Calculated properties

PdBiS (P213), Br substituting for S, 1 in 8 / r2SCAN / density of states within about 0.4 eV of the Fermi energy: 0.319 states/eV per atom
cobalt chromium selenide (CoCr2Se4) (C2/m, monoclinic), (110) surface, film thickness 6.8 Å / HSE06 / calculated energy band gap: 0.00 eV
strontium calcium bismuth oxide (SrCa4Bi2O2) (Pmm2, orthorhombic) / SevenNet-0 (machine-learned potential) / polycrystalline transverse sound velocity: 2.037 km/s / elastic-constant Debye temperature TD: 229.1 K
Ta2Co3Au2 intermetallic (R-3m, rhombohedral), (0001) surface, film thickness 6.6 Å / r2SCAN / average distance from each atom to its closest neighbor: 2.512 Å / z_max − z_min of the slab's atomic positions: 5.216 Å / shortest interatomic distance d_min: 2.440 Å
rubidium vanadium bromide (RbVBr3), slab cut parallel to the (10-10) plane, ≈13 Å thick, Rb → K substitution at the outermost Rb sites / PBEsol / total magnetic moment per atom: 0.60 μB/atom
Mn4AlSnC2 (P-6m2), neutral Al vacancy, 32-atom cell, from the pure elements / SevenNet-l3i5 (machine-learned potential) (remark: not the ground state; doubtful: it relaxed to a cell whose proportions differ from the given one's by over 8%) / formation energy E_f: 1.60 eV
ordered Sn0.3125Ge0.6875 (Pm, monoclinic), silicon substitutional on tin (SiSn) (site 5 of 5), sublattice concentration 1/10 / HSE06 / calculated gap between the highest occupied and lowest unoccupied levels: 0.000 eV
YSc2Pd4Zn (R-3m), (11-20) surface, 4.6 Å film / HISS / vacuum work function: 3.38 eV
titanium cobalt germanide (TiCo4Ge6) (I-42m, tetragonal), (001) surface, film thickness 12.7 Å / HISS / calculated energy band gap: 0.00 eV
CoPt4 intermetallic (I4/m, tetragonal), (110) surface, film thickness 12.9 Å / HSE06 (remark: doubtful) / vacuum work function: 5.11 eV
tin bismuth telluride (Sn3BiTe4) (R-3m, rhombohedral), neutral oxygen interstitial (O_{i}), cell size N_atoms = 32 / SOGGA / density of states within about 0.4 eV of the Fermi energy: 0.361 states/eV per atom
RbH2SeI (Pmma, orthorhombic) / LDA / calculated widest gap in the density of states around EF: 3.249 eV / calculated gap between the highest occupied and lowest unoccupied levels: 3.249 eV